sapphire (Al<sub>2</sub>O<sub>3</sub>), O-site S, total magnetization (μB): 1 for q = +3, 0 for q = +2, metastable minimum for q = +3
functional: HISS
remark: one charge is never the lowest (negative U); such values missed their lab check
emission FWHM at 0 K for electron capture in charge state +3: 0.86 eV

gas-phase reaction Y(OSiMe3)3 → Y(OSiMe3)2 + OSiMe3
functional: a collision-limit estimate on ωB97M-V//PBE0-D3(BJ)
remark: not checked against measurements
upper-bound log10 k(p→∞) at 200 °C, with k in s⁻¹: -41.9
upper-bound log10 k(p→∞) at 300 °C, with k in s⁻¹: -31.4
upper-bound log10 k(p→∞) at 400 °C, with k in s⁻¹: -24.0

bare TiSi<sub>2</sub>(001) in the C54 phase, HfCl4 adsorbed on a full inhibitor layer of acetylacetone (enol) (bound by Hacac → C5H7O2* + H*; 2.6 per nm²), less one molecule per cell,, 10 Pa gas pressure, 1.57 nm² cell
functional: transition-state theory on rev-vdW-DF2//r2SCAN+rVV10
remark: not checked against measurements; the slab has a lower form; with estimated vibrations
log10(equilibrium coverage) of the molecularly adsorbed species at 250 °C, as a fraction of sites and with reactions neglected: 0.0

gas-phase bond fission of NbO<sub>2</sub>Br yielding NbOBr + O
functional: ωB97M-V//ωB97X-D3(BJ)
remark: not checked against measurements
BDE at 0 K: 6.57 eV

surface-bound AlH<sub>2</sub>(MeNC(Me)NMe) on Ru(0001), Me-amd: N,N'-dimethylacetamidinate
functional: r2SCAN+rVV10//rev-vdW-DF2
remark: the same calculation in rev-vdW-DF2 missed its lab check; some starts fell apart, so it may be short-lived
adsorption energy E<sub>ads</sub> (negative = bound): -4.09 eV
ΔE<sub>form</sub> (ref. Al(s), CH<sub>4</sub>(g), NH<sub>3</sub>(g), H<sub>2</sub>(g)): 0.67 eV

substitutional Si atom occupying the Hf site at the (011) wall between head-to-tail 90° domains in polar orthorhombic HfO<sub>2</sub> (Pca21), b–c twin boundary via (a,c,b), defect with q = 0 at (0, 0, 0) in nonpolar parent coordinates, areal defect density 1/(74 Å²), boundary migrates with O remaining in the same cation tetrahedron
functional: PBEsol on r2SCAN+rVV10 geometries
remark: not checked against measurements
barrier to domain-wall motion in the defect-free reference, same wall area: 0.079 eV

Ir(111) slab with a p(2×2) array of O adatoms in threefold fcc positions (¼ monolayer), surface O atom (bonded to Ir, and to C and Si of the adsorbate; 1.1 Å above the adsorbate-free surface's top heavy atom) beside reacted SiMe3(NMe2) (split into C4H12NSi (on Ir and O) and CH3 (on O)), coverage = 0.98/nm2
functional: RPBE ΔSCF on r2SCAN+rVV10 geometries
remark: its lab check passed, but had no case like this; other products may be lower
O 1s BE (vs. E<sub>F</sub>, one-point calibration to experiment): 532.40 eV

a-In–Ga–Zn–O with cation ratio In:Ga:Zn = 2:1:2, O atom (bonded to 3 In and 1 Zn at 1.93 to 2.34 Å), melt-quench model no. 4, without defects
functional: r²SCAN
remark: such values missed their lab check; a learned potential made the glass
¹⁷O quadrupole coupling C_Q (eQV_zz/h): -1.33 MHz
η (EFG): 0.17